Simulation summary

crystal; system; theory; remark; energy change on desorption of the etch product [eV]
(10-14) CoCl2 surface; reaction Co(DME)* + 2 Cl* → Co vacancy + CoCl2(DME)(g) (DME = 1,2-dimethoxyethane) at a top Co atom (originally bonded to 5 Cl), surface unit cell of 1.49 nm²; r2SCAN+rVV10; not checked against measurements; 2.41
fluorinated α-phase Al2O3(0001) with 10.2 F per square nanometre; reaction Al(NMe2)2* + F* → Al vacancy + AlF(NMe2)2(g) at a top Al atom (originally bonded to 3 F and 3 O), surface: rebuilt, cell area: 1.37 nm²; RPBE//r2SCAN+rVV10; "not checked against measurements; the starting site has a lower form; the surface has many rebuilt forms, and lower ones may exist"; 3.33
fluorinated wurtzite ZnO (10-10) surface with an F coverage of 11.9 nm⁻²; reaction Zn(NH3)2* + 2 F* → Zn vacancy + ZnF2(NH3)2(g) at a top Zn atom (originally bonded to 4 F and 1 O), surface unit cell of 1.34 nm²; rev-vdW-DF2//r2SCAN+rVV10; "not checked against measurements; the surface is metastable, as it has a lower form"; 2.87
clean In2O3(111) surface of the bixbyite phase; reaction In(dmae)3* + 3 H* (on O) → In vacancy holding 3 H + In(dmae)3(g) (dmae = 2-dimethylaminoethoxide) at a top In atom (originally bonded to 5 O), surface unit cell of 1.78 nm²; rev-vdW-DF2//r2SCAN+rVV10; "not checked against measurements; a state may be metastable; crowded by its periodic images; the last uptake includes an O atom's return to its site"; 3.16
six-coordinated surface site of ScF3(100); reaction Sc(acac)3* → Sc vacancy + Sc(acac)3(g) at a top Sc atom (originally bonded to 6 F), surface unit cell of 1.62 nm²; rev-vdW-DF2//r2SCAN+rVV10; "not checked against measurements; a state may be metastable; crowded by its periodic images; includes a rearrangement of the surface; the vacancy's form may be peculiar to r2SCAN+rVV10"; 2.53
α-AlF3(01-12) with one extra AlF3 formula unit; reaction Al(acac)2* + F* → AlF(acac)2(g) at the added Al atom (originally bonded to 5 F), surface unit cell of 1.92 nm²; r2SCAN+rVV10; "not checked against measurements; a state may be metastable"; 3.78
SnF4(001); reaction Sn(py)* + 4 F* → Sn vacancy + SnF4(py)(g) (py = pyridine) at a top Sn atom (originally bonded to 6 F), 1.65 nm² cell; rev-vdW-DF2//r2SCAN+rVV10; not checked against measurements; 3.97
(001) CuCl2 surface; reaction Cu(CH3)* + Cl* → Cu vacancy + CuCl(CH3)(g) at a top Cu atom (originally bonded to 4 Cl), surface unit cell of 1.67 nm²; RPBE//r2SCAN+rVV10; "not checked against measurements; a lower magnetic state may exist; a state may be metastable; an electron also moves, which the equation doesn't show; its electronic state is in doubt"; 1.36
(10-10) LaCl3 surface; reaction La(PMe3)* + 3 Cl* → La vacancy + LaCl3(PMe3)(g) at a top La atom (originally bonded to 8 Cl), surface unit cell of 1.96 nm²; ωB97M-V//r2SCAN+rVV10; not checked against measurements; 5.54
amorphous AlOF; reaction Al(acac)3* → Al vacancy + Al(acac)3(g) at a top Al atom (originally bonded to 4 F and 2 O), in a rebuilt form of the surface, 1.39 nm² cell; HSE06-D3(BJ)//r2SCAN+rVV10; "not checked against measurements; a state may be metastable; crowded by its periodic images; one site of one small amorphous model"; 3.18
fivefold site on the (01-12) surface of GaF3; reaction Ga(CH3)3* → Ga vacancy + Ga(CH3)3(g) at a top Ga atom (originally bonded to 5 F), surface unit cell of 2.01 nm²; r2SCAN+rVV10; "not checked against measurements; a state may be metastable"; 2.06
HfF4(100); reaction HfI4* → Hf vacancy + HfI4(g) at a top Hf atom (originally bonded to 6 F), 1.52 nm² cell; HSE06-D3(BJ)//r2SCAN+rVV10; not checked against measurements; 1.91
(0001) LaF3 surface; reaction La(SCH3)* + 2 F* → La vacancy + LaF2(SCH3)(g) at a top La atom (originally bonded to 9 F), surface unit cell of 1.33 nm²; HSE06-D3(BJ)//r2SCAN+rVV10; not checked against measurements; 6.32
amorphous HfO2 with 6.7 F/nm²; reaction Hf(acac)4* → Hf vacancy + Hf(acac)4(g) at a top Hf atom (originally bonded to 5 F and 1 O), surface unit cell of 1.19 nm²; HSE06-D3(BJ)//r2SCAN+rVV10; "not checked against measurements; a state may be metastable; crowded by its periodic images; one patch of a glass that a learned potential made; the surface is metastable, as it has a lower form"; 4.85
β-ZrF4(100) bearing one additional ZrF4 unit; reaction Zr(NMe2)* + 3 F* → ZrF3(NMe2)(g) at the added Zr atom (originally bonded to 6 F), surface unit cell of 1.54 nm²; r2SCAN+rVV10; not checked against measurements; 2.42
non-crystalline HfF4; reaction Hf(CO)2* + 4 F* → Hf vacancy + HfF4(CO)2(g) at a top Hf atom (originally bonded to 6 F), surface unit cell of 1.39 nm²; ωB97M-V//r2SCAN+rVV10; "not checked against measurements; a state may be metastable; one site of one small amorphous model"; 3.02
delta-ZnCl2 (100); reaction Zn(CH3CN)2* + 2 Cl* → Zn vacancy + ZnCl2(CH3CN)2(g) at a top Zn atom (originally bonded to 4 Cl), surface unit cell of 1.82 nm²; r2SCAN+rVV10; "not checked against measurements; a state may be metastable"; 2.27
(101) facet of anatase TiO2, fluorinated with 10.3 F per nm²; reaction Ti(acac)* + 3 F* → Ti vacancy + TiF3(acac)(g) at a top Ti atom (originally bonded to 4 O and 2 F), surface unit cell of 1.16 nm²; RPBE//r2SCAN+rVV10; not checked against measurements; 0.66
(110) ZnF2 surface; reaction Zn(NH3)2* + 2 F* → Zn vacancy + ZnF2(NH3)2(g) at a top Zn atom (originally bonded to 5 F), surface unit cell of 1.65 nm²; HSE06-D3(BJ)//r2SCAN+rVV10; "not checked against measurements; a state may be metastable"; 3.67
non-crystalline HfOF2; reaction HfBr2* + 2 F* → Hf vacancy + HfF2Br2(g) at a top Hf atom (originally bonded to 6 F), surface unit cell of 1.39 nm²; ωB97M-V//r2SCAN+rVV10; "not checked against measurements; one site of one small amorphous model"; 3.08
(10-14) MnCl2 surface; reaction Mn(PMe3)2* + 2 Cl* → Mn vacancy + MnCl2(PMe3)2(g) at a top Mn atom (originally bonded to 5 Cl), surface unit cell of 1.58 nm²; ωB97M-V//r2SCAN+rVV10; "not checked against measurements; a state may be metastable"; 2.79
(010) YF3 surface; reaction Y(py)* + 3 F* → Y vacancy + YF3(py)(g) (py = pyridine) at a top Y atom (originally bonded to 8 F), surface unit cell of 1.66 nm²; r2SCAN+rVV10; not checked against measurements; 6.24
Y2O3(111) (bixbyite, Ia-3, fluorinated surface, 3.1 F/nm²); reaction Y(hfac)* + 2 F* → Y vacancy + YF2(hfac)(g) at a top Y atom (originally bonded to 3 O and 3 F), surface unit cell of 1.94 nm²; r2SCAN+rVV10; "not checked against measurements; a state may be metastable"; 7.83
fluorinated rutile SnO2 (110) facet with 9.3 × 10¹⁴ F atoms/cm²; reaction SnCl2* + 2 F* → Sn vacancy + SnF2Cl2(g) at a top Sn atom (originally bonded to 5 O and 1 F), surface unit cell of 1.29 nm²; rev-vdW-DF2//r2SCAN+rVV10; "not checked against measurements; a state may be metastable; sensitive to the slab's thickness"; 2.14
LiF(100); reaction Li(CH3CN)* + F* → Li vacancy + LiF(CH3CN)(g) at a top Li atom (originally bonded to 5 F), 1.18 nm² cell; ωB97M-V//r2SCAN+rVV10; not checked against measurements; 3.56
NiCl2(10-14) with one added NiCl2 unit; reaction Ni(acac)* + Cl* → NiCl(acac)(g) at the added Ni atom (originally bonded to 4 Cl), 1.44 nm² cell; HSE06-D3(BJ)//r2SCAN+rVV10; not checked against measurements; 1.85
Cu2O (111) surface, no adsorbates; reaction Cu(HCOO)* + H* (on O) → Cu vacancy holding 1 H + Cu(HCOO)(g) at a top Cu atom (originally bonded to 1 O), surface unit cell of 1.24 nm²; r2SCAN+rVV10; "not checked against measurements; its electronic state is in doubt"; 3.94
bare (010) surface of β-Ga2O3; reaction Ga(OCH3)3* + 3 H* (on O) → Ga vacancy holding 3 H + Ga(OCH3)3(g) at a top Ga atom (originally bonded to 3 O), surface unit cell of 1.37 nm²; rev-vdW-DF2//r2SCAN+rVV10; "not checked against measurements; the surface is metastable, as it has a lower form"; 4.29
(01-12) InF3 surface; reaction In(hfac)2* + F* → In vacancy + InF(hfac)2(g) at a top In atom (originally bonded to 6 F), surface unit cell of 1.17 nm²; RPBE//r2SCAN+rVV10; "not checked against measurements; a state may be metastable; crowded by its periodic images"; 0.36
MgF2(110); reaction Mg(hfac)* + F* → Mg vacancy + MgF(hfac)(g) at a top Mg atom (originally bonded to 5 F), 1.58 nm² cell; HSE06-D3(BJ)//r2SCAN+rVV10; not checked against measurements; 5.59